Computed values

At the r2SCAN meta-GGA level, an O vacancy with added H near the interface of Al2O3 on Si(001) (0.2 Å into the amorphous Al2O3 from interface 1, the upper (001) face of Si against Al2O3) (remark: one site in one model; not checked against measurements) shows a reaction energy ΔE for passivation with a reservoir of H₂ molecules (Fermi level in the middle of the silicon band gap, negative when exothermic) of 0.47 eV.
According to r2SCAN meta-GGA, an O vacancy with added H near the interface of amorphous HfO2 on amorphous InGaZn4O7 (0.6 Å into the amorphous InGaZn4O7 from interface 1) (remark: one site in one model; a nearby site is lower; a lower state of another sort isn't counted; includes a wider rearrangement of the stack; a lower structure may be missing; the passivant doesn't stay bonded at the defect; its depth differs with its charge; not checked against measurements) has a reaction energy of passivation with H₂ as the atomic reservoir, EF at midgap of amorphous InGaZn₄O₇ (negative if exothermic) of -2.45 eV.
At the r2SCAN meta-GGA level, N on O's site with added H near the interface of amorphous HfO2 on amorphous In3GaZn2O8 (6.4 Å into the amorphous In3GaZn2O8 from interface 1) (remark: one site in one model; includes a wider rearrangement of the stack; the passivant doesn't stay bonded at the defect; not checked against measurements) shows a reaction energy of passivation with H₂ as the atomic reservoir, EF at midgap of amorphous In₃GaZn₂O₈ (negative if exothermic) of -1.40 eV.
According to r2SCAN meta-GGA, Si_Zn with added H near the a-Al₂O₃/a-InGaZn₄O₇ interface (within non-crystalline InGaZn₄O₇, 2.6 Å from interface no. 1) (remark: one site in one model; includes a wider rearrangement of the stack; not checked against measurements) has a reaction energy of passivation with H₂ as the atomic reservoir, EF at midgap of amorphous InGaZn₄O₇ (negative if exothermic) of -0.90 eV.